DFT results

| compound | space group | theory | E_mix (ref. Bi2Se2Te and Bi2S2Te, both R-3m) [meV/atom] |
|---|---|---|---|
| Bi6Se4S2Te3 | Cm | HSE06+D3 | 0.772 |